Calculated properties

At the HSE06 level, RuRh2Pt (space group I4/mmm) shows a calculated band gap of 0.00 eV.